Computed values

Calculations on tetragonal FeCo2AuN [P4/mmm] with r2SCAN yield a field gradient Vzz (N) of 0.25 ×10²¹ V/m², a field gradient's asymmetry (N) of 0.00, a quadrupole coupling size (N) of 0.125 MHz and a highest NQR line (N) of 0.094 MHz.